Simulation summary

Task: estimate the r2SCAN+SOC result for Ni2VGe (P4/mmm).
Answer: magnetic anisotropy constant -1.39 MJ/m³ and magnetic anisotropy energy -0.14 meV per magnetic atom

Q: What does r2SCAN+SOC give for VCrP (P-62m)?
A: The magnetic anisotropy constant is 0.062 MJ/m³ and the magnetic anisotropy energy is 0.010 meV per magnetic atom.

Q: What does r2SCAN+SOC give for Zr3Co8Zn (R3m)?
A: The magnetic anisotropy constant is 0.20 MJ/m³, the magnetic anisotropy energy is 0.025 meV per magnetic atom and the magnetic anisotropy field is 0.75 T.

Task: estimate the r2SCAN+SOC result for GaCr2V3 (P4/mmm).
Answer: magnetic anisotropy constant -0.41 MJ/m³ and magnetic anisotropy energy -0.041 meV per magnetic atom

Q: What does r2SCAN+SOC give for RuMnSrAs2 (I-4m2)?
A: The magnetic anisotropy constant is 0.34 MJ/m³ and the magnetic anisotropy energy is 0.21 meV per magnetic atom.

Q: What does r2SCAN+SOC give for Au2Pd8Rh (C2/m)?
A: The magnetic anisotropy constant is 0.15 MJ/m³, the magnetic anisotropy energy is 0.16 meV per magnetic atom and the magnetic anisotropy field is 1.3 T.

Q: What does r2SCAN+SOC give for Ti5FeIr4 (P4/mmm)?
A: The magnetic anisotropy constant is 0.45 MJ/m³ and the magnetic anisotropy energy is 0.41 meV per magnetic atom.

Task: estimate the r2SCAN+SOC result for FeRh5Cu2 (I4/mmm).
Answer: magnetic anisotropy constant 0.23 MJ/m³ and magnetic anisotropy energy 0.15 meV per magnetic atom

Task: estimate the r2SCAN+SOC result for AlMn2TiC2 (P63/mmc).
Answer: magnetic anisotropy constant -0.89 MJ/m³ and magnetic anisotropy energy -0.18 meV per magnetic atom

Task: estimate the r2SCAN+SOC result for SnZn2Rh4V (P4/mmm).
Answer: magnetic anisotropy constant -0.52 MJ/m³ and magnetic anisotropy energy -0.37 meV per magnetic atom

Task: estimate the r2SCAN+SOC result for PdRhMnGe (I-4m2).
Answer: magnetic anisotropy constant 0.32 MJ/m³ and magnetic anisotropy energy 0.11 meV per magnetic atom

Q: What does r2SCAN+SOC give for manganous thiocyanate (Mn(SCN)2) (C2/m)?
A: The magnetic anisotropy constant is 0.0046 MJ/m³ and the magnetic anisotropy energy is 0.0035 meV per magnetic atom.

Q: What does r2SCAN+SOC give for InCo2MnC (P4/mmm)?
A: The magnetic anisotropy constant is 0.19 MJ/m³ and the magnetic anisotropy energy is 0.024 meV per magnetic atom.

Task: estimate the r2SCAN+SOC result for RuFeMn2 (F-43m).
Answer: magnetic anisotropy constant -0.89 MJ/m³ and magnetic anisotropy energy -0.10 meV per magnetic atom

Task: estimate the r2SCAN+SOC result for MnCl2·2H2O (C2/m).
Answer: magnetic anisotropy constant 0.13 MJ/m³ and magnetic anisotropy energy 0.096 meV per magnetic atom

Q: What does r2SCAN+SOC give for AlMn3Zr2 (P63/mmc)?
A: The magnetic anisotropy constant is 0.083 MJ/m³ and the magnetic anisotropy energy is 0.018 meV per magnetic atom.